Calculated properties

We ran BEEF-vdW on rev-vdW-DF2 geometries on an ordered monolayer of the amine C6H7N (R-NH2 → RNH2*, R = phenyl) on clean β-Mo2N(001) (3.69 molecules per nm², 2 per cell) (remark: not checked against measurements; r2SCAN+rVV10's magnetism here may be an artefact) and found that its work function of the unfunctionalized surface is 4.06 eV.
When the reaction C2H5* → H* + C2H4(g) (β-hydride elimination; the group's β H atom goes to the As atom that bore the alkyl) at the two atoms of one dimer (As-C2H5 and bare As) on otherwise clean AlAs(001)-c(4×4)β (the dimer is the middle one of its block, 1.28 nm² cell) is calculated with r2SCAN+rVV10 (remark: other bonds change too; the surface rearranged as it relaxed), the ZPE correction to the activation barrier, measured from the start of the path is -0.23 eV and the ΔE_ZPE of the reaction, with the products at infinite separation is -0.19 eV.
When the La_{Hf}–Al_{Si} center in zircon-type hafnium(IV) silicate (charge -1, spin 1/2, about C1 symmetry, nucleus: O with 1 Si at 1.64 Å and 2 Hf at 2.14 to 2.28 Å, 2.37 Å from the atom with the most spin) is calculated with r2SCAN on HSE06 geometries, the oxygen-17 quadrupole coupling constant (QCC) is 2.35 MHz and the net unpaired spin inside the atomic Voronoi polyhedron is 0.167 electrons.
We ran r2SCAN with HSE06 band edges on the Ta_{i} defect in InAl3As4 in P-43m, no. 215 (an ordered alloy) (remark: a lower state may be missing) and found that its zero-phonon line energy E_ZPL for capture of a hole by the defect with charge +1 is 1.10 eV, its reorganisation energy λ for hole capture by a centre of charge +1 is 0.18 eV, its mean phonon energy ħω for hole capture at q = +1 is 30 meV, its lower bound on the Huang–Rhys factor S for hole capture in charge state +1 is 6.1, its crossing-point barrier for nonradiative multiphonon hole capture by the center in charge state +1 is 1.16 eV and its emission bandwidth at 300 K for hole capture by a center of charge +1 is 0.24 eV.
When the reaction Ru(dmbd)(CO)3 → C9H9O3Ru* + H* (dissociative adsorption; dmbd = 2,3-dimethylbutadiene) on bare Pt(111) (1.07 nm² cell) is calculated with r2SCAN+rVV10 (remark: a bond of the adsorbed molecule has already changed; its electronic state is in doubt), the ΔE_ZPE of adsorption, prior to reaction is 0.00 eV.
We ran HSE06 on the N_{O}–F_{O} center in hafnium zirconate in Pc, no. 7 (polar orthorhombic phase, Hf and Zr in alternate (001) planes, charge -1, spin 1/2, on the O site with 1 Hf and 2 Zr at a mean 2.11 Å and the O site with 2 Hf and 2 Zr at a mean 2.19 Å, about C1 symmetry) and found that its integrated spin density summed over all F sites is 0.02 electrons, its integrated spin density summed over all Hf sites is 0.12 electrons, its integrated spin density summed over all N sites is 0.00 electrons, its integrated spin density summed over all O sites is 0.28 electrons and its integrated spin density summed over all Zr sites is 0.58 electrons.
We ran r²SCAN on the Y_{Ti} defect in titanium(III) nitride in Fm-3m, no. 225 (remark: not checked against measurements) and found that its dissolution energy of Y with elemental bulk Y and Ti as reference states is 1.57 eV.
We ran r²SCAN on tellurium-doped P6₃mc InN with 2.78% substitution on the nitrogen sublattice (8.9×10²⁰ dopant atoms/cm³) (periodic array of neutral dopants, at the undoped r2SCAN lattice, no spin-orbit coupling) (remark: not checked against measurements) and found that its number of delocalised electrons contributed per dopant is 1.
We ran r2SCAN+rVV10 on 3-atom Sn nucleus on a substrate-free MoS2 monolayer with one S vacancy for every 16 top S sites (lowest form found, unreacted with the surface) (remark: this method missed its lab check; each separated part has a vacancy of its own; the flat form isn't level) and found that its island binding energy per atom with respect to well-separated adatoms (> 0 if bound) is -0.52 eV and its dissociation energy for loss of one atom as an isolated adatom is -0.90 eV.
We ran RPBE on Re5/Ta(110) (lowest form found, unreacted with the surface) (remark: the same calculation in r2SCAN+rVV10 missed its lab check) and found that its island binding energy per atom with respect to well-separated adatoms (> 0 if bound) is 0.12 eV, its dissociation energy for loss of one atom as an isolated adatom is 0.34 eV, its energy per atom relative to the bulk metal is 0.61 eV, its E_bind per atom, free-atom reference (positive = stable) is 6.43 eV and its E_3 + E_2 − E_N (adsorbed clusters, N the total number of atoms) is 0.72 eV.
We ran LDA on Ga and Lu co-doped wurtzite AlN (12.5% and 12.5% of cation sites, respectively) (stress-free, one quasi-random Al36Ga6Lu6N48 cell, uniform polarization reversal through the layered hexagonal structure) (remark: the same calculation in r2SCAN+rVV10 missed its lab check; real films switch at far lower fields) and found that its intrinsic E_c from the steepest slope of the path (forward) is 24.8 MV/cm and its homogeneous-switching coercive field from the path's steepest slope, backward is 25.1 MV/cm.
When a regular Si-Si bond with added H and OH near the interface of SiO2 on Si0.75Ge0.25(001) strained to Si (1.6 Å into the Si0.75Ge0.25 from interface 1) is calculated with HSE06 (remark: one site in one model; one charge is only metastable; a lower structure may be missing; its depth differs with its charge; this method missed its lab check), the Fermi level position above the Si0.75Ge0.25 VBM where the stable charge state changes between +2 and +1 is -0.02 eV, the Fermi level position above the Si0.75Ge0.25 VBM where the stable charge state changes between +2 and 0 is -0.32 eV and the Fermi level position above the Si0.75Ge0.25 VBM where the stable charge state changes between +1 and 0 is -0.61 eV.
When MoSi2 thermal ALD using Mo(PF3)6 as the first precursor and Si2H6 as the second, on the Mo/Si-terminated tetragonal MoSi2(110) substrate (doses: 10 Pa for 2 s then 100 Pa for 10 s, with 5 s purges) is calculated with a mean-field microkinetic model on rev-vdW-DF2 (worse than guessing on published processes) (remark: this model missed its lab check; no growth of MoSi2; that may be false, as this functional puts deposition too far uphill), the net Mo GPC at 400 °C is 0.00 atoms/nm² and the net Si GPC at 400 °C is 0.00 atoms/nm².
When the V_{O}–La_{Zr} center in zirconium(IV) silicate in I41/amd, no. 141 (charge +2, spin 1/2, about C1 symmetry, nucleus: O with 1 Si at 1.65 Å and 2 Zr at 2.12 to 2.88 Å, with the most spin) is calculated with HSE06 (remark: the defect's images may have set the spin's place), the principal component of A(¹⁷O) with the smallest absolute value is 38.4 MHz, the ¹⁷O A-tensor eigenvalue of intermediate magnitude is 39.4 MHz, the ¹⁷O HFC principal value A_ii (greatest in magnitude) is -244 MHz and the core spin-polarisation contribution to A_iso(¹⁷O) is 79.7 MHz.
We ran HSE06 on a C dangling bond (backed by three Si) with As in place of the C near the interface of SiO2 on the polar faces of 4H-SiC (0.9 Å into the 4H-SiC from interface 2, the C face, (000-1), of 4H-SiC against SiO2) (remark: one site in one model) and found that its total spin magnetization in charge state 0 is 0.00 μ_B, its shortest bond distance from the As atom, to a neighbouring Si, charge state 0 is 2.259 angstrom and its intrinsic atomic orbital (IAO) partial charge of As in charge state 0 is -0.20 e.
We ran ωB97M-V/C-PCM//B3LYP-D4 on the aqueous cleavage of the Si-N bond of Si(NHSiH3)(NH2)2-NHSiH3 (a cluster model of silicon nitride) by H3PO4 with H3O⁺ (3 further explicit waters, etchant at 1 mol/L, its parts already together, associative path) (remark: this method missed its lab check; the change with temperature is unreliable; probably overstates the barrier, as another protonated group would leave first; ωB97M-V's Si-N barriers are far below those from measured etch rates) and found that its log10(k_Eyring/s⁻¹) per bond at 80 °C with 1 mol/L pre-associated etchant is 5.6 and its log10(k_Eyring/s⁻¹) per bond at 160 °C with 1 mol/L pre-associated etchant is 6.7.
We ran optB88-vdW//rev-vdW-DF2 on surface decomposition of AlHCl2* to AlHCl* + Cl* on the Al termination of NiAl(100) (remark: the same calculation in rev-vdW-DF2 missed its lab check) and found that its E_a from the adsorbed reactant is 0.30 eV and its E_TS relative to the gas-phase reactant is -2.34 eV.
When one Zn atom on a free-standing 1H-MoTe2 sheet with an O impurity on one Te site of the upper surface (where it lands from above, in a periodic sheet of 63 atoms) is calculated with r2SCAN+rVV10, the E_HOMO vs. vacuum level on the side with the atom is -5.21 eV and the E_LUMO − E_vac (atom side) is -4.08 eV.
When a surface Zn atom (bonded to 3 F and O, and to Cl of the adsorbate; 1.3 Å below the adsorbate-free surface's top heavy atom) beside intact adsorbed MoO2Cl2 on wurtzite ZnO(10-10) bearing 11.9 F per nm² after fluorination (coverage 0.75 per nm²) is calculated with HSE06 ΔSCF on r2SCAN+rVV10 geometries (remark: its lab check passed, but had no case like this; the surface is metastable, as it has a lower form; partly dissociated, with a bond stretched by over 18%; its calibration, in a metal, may not carry over; at best metastable, as a reacted form is lower; a bond of the surface opens), the Zn 2p3/2 binding energy (referenced to the vacuum level of the adsorbate-free surface, calibrated to one measured line) is 1028.50 eV.
We ran r²SCAN on a Zn atom (neighbours O at 1.87, 1.94 and 2.01 Å; H at 1.63 Å; nearest metal Ga at 3.00 Å; 1.63 Å from the defect) at interstitial H (charge -1; as H on metal; nearest metals Zn at 1.6 Å, Zn at 1.7 Å, Zn at 2.8 Å, Ga at 3.0 Å and Zn at 3.1 Å) in amorphous ternary oxide containing gallium and zinc in a mole ratio of 2 to 1 (remark: not checked against measurements; a learned potential made the glass; usually not the lowest form at this charge; without the cell's charged background, about 0.2 eV higher per unit of positive charge; with the core hole its sign may differ) and found that its initial-state Zn 1s core-level shift (CLS) from the mean Zn binding energy in the defect-free film is 0.12 eV and its Zn 1s binding energy shift in the initial-state approximation, relative to the same atom without the defect is 0.08 eV.
We ran r2SCAN ΔSCF on HSE06 geometries on an O atom (bonded to 3 Si at 1.74 to 1.77 Å; 4.5 Å from the defect's centre; 5.7 Å into the amorphous SiO2 from the interface) at an O vacancy (charge +2; 3.2 Å into the amorphous SiO2 from the interface) in a stack of amorphous SiO2 on amorphous InGaZnO4 (remark: atoms' shifts narrowly missed their lab check; one small model of the interface; includes a wider rearrangement of the stack; atoms move off their sites; not converged with the cell's size) and found that its defect-induced shift in the O 1s binding energy of the same atom is 3.20 eV.
We ran HSE06 on the Si_{Y}–Ca_{Y} center in cubic yttrium(III) oxide (in its lowest form at each charge) (remark: the supercell may bias an open shell's anisotropy; not checked against measurements) and found that its lowest (most negative or least positive) strain derivative of the formation energy among defect orientations, (001) biaxial tension, charge state +1, Fermi level at the valence band maximum is 43 meV/%, its largest (most positive) strain derivative of the formation energy among defect orientations, (001) biaxial tension, charge state +1, Fermi level at the valence band maximum is 110 meV/%, its minimum ∂E_form/∂ε over orientations, uniaxial tension along [110] with lateral relaxation, charge state +1, Fermi level at E_v is 8 meV/% and its max ∂E_form/∂ε for [110] uniaxial stress, tension positive, maximum taken over orientations, charge state q = +1, ε_F = VBM is 62 meV/%.
When the band of the antisymmetric deformation of CH3 bonded to Ru and Si (mixed with the antisymmetric deformation of CH3 bonded to Si; the higher in wavenumber of 2 such; 2 modes per cell) at the reacting site after the step SiHMe3 → SiMe3* + H* on bare Ru(0001) (1.0 nm² cell) is calculated with r2SCAN+rVV10 (remark: the product may have lower forms), the participation of the named motion in the band is 73 %.
When a Ga atom (bonded to 4 O at 1.87 to 1.99 Å) in amorphous ternary oxide containing indium and gallium in a mole ratio of 1 to 5 (defect-free, quenched sample 3) is calculated with r2SCAN with semicore states (remark: such values missed their lab check; a learned potential made the glass), the C_Q(⁷¹Ga) is 33.6 MHz.
We ran r²SCAN on AlAs (F-43m) with Si on 6.25% of the Al sites (1.4×10²¹ cm⁻³) (periodic array of neutral dopants, at the undoped r2SCAN lattice, site symmetry -43m) (remark: not checked against measurements) and found that its average distance from Si to its nearest neighbors is 2.418 angstrom, its off-site displacement of the silicon atom is 0.00 angstrom and its average distance from the original host atom to its nearest neighbors before substitution is 2.459 angstrom.
We ran r2SCAN+rVV10 on the etch step (*Br)(*SH)2ZnBr → the surface without it + ZnBr2(g) (ZnBr2 leaving; once the site has reacted with 2 HBr) on bare zinc-blende ZnS(110) (1.22 nm² cell) (remark: not checked against measurements) and found that its ΔE to the separated products is 1.26 eV.
We ran r²SCAN on an N dangling bond (backed by three Al) near the interface of Al2O3 on Al0.25Ga0.75N(0001) (1.1 Å into the Al0.25Ga0.75N from interface 2, the N face, (000-1), of Al0.25Ga0.75N against Al2O3, total charge 0, reaction: N• + H2 → N-H + H) (remark: one path at one site in one model; not checked against measurements) and found that its ΔE(∞), reactants and products each at infinite separation is -0.11 eV.
When interstitial H in amorphous In-Si oxide (In:Si = 5:1) (charge +1, as a hydroxyl whose O is bonded to In at 2.30 Å, In at 2.31 Å, In at 2.46 Å, with the next O 2.29 Å from H) is calculated with r²SCAN (remark: a learned potential made the glass; this method's wavenumbers just missed their lab check), the harmonic O–H bond-stretching wavenumber is 3582 cm-1, the O-H bond length is 0.976 angstrom and the Bader net charge on hydrogen is 0.59 e.
We ran r²SCAN on an O atom (bonded to 2 In and 2 Zn; 3.68 Å from the defect) at interstitial H (charge +1; as a hydroxyl; nearest metals Zn at 2.3 Å, Zn at 2.3 Å, Zn at 2.6 Å, Zn at 2.9 Å and In at 3.0 Å) in amorphous In-Zn oxide (In:Zn = 1:1) (remark: not checked against measurements; a learned potential made the glass; without the cell's charged background, about 0.2 eV higher per unit of positive charge; with the core hole its sign may differ) and found that its initial-state O 1s core-level shift (CLS) from the mean O binding energy in the defect-free film is 0.13 eV and its O 1s binding energy shift in the initial-state approximation, relative to the same atom without the defect is -0.01 eV.
We ran r²SCAN on the Si_{N} defect in Al7BN8 in Cm, no. 8 (an ordered alloy, on the 2a site with 1 B + 3 Al neighbours at a mean 1.83 Å) and found that its unpaired electron number in the q = +5 state is 0.0, its unpaired electron number in the q = +4 state is 1, its unpaired electron number in the q = +3 state is 0.0, its unpaired electron number in the q = 0 state is 1, its unpaired electron number in the q = -1 state is 0.0 and its local magnetic moment on the Si atom in charge state +4, within its PAW sphere is 0.16 μ_B.
When the unimolecular decomposition ZrCl3(NiPr2)⁻ → Cl + ZrCl2(NiPr2)⁻ in vacuum is calculated with ωB97M-V//ωB97X-D3(BJ) (remark: not checked against measurements), the energy change on dissociation at 0 K is 5.36 eV.
We ran ωB97M-V//ωB97X-D3(BJ) on the gas-phase dissociative electron attachment e⁻ + AsMe2(NHtBu) → AsMe2⁻ + NHtBu (remark: not checked against measurements) and found that its 0 K thermochemical limit for the reaction is 2.08 eV.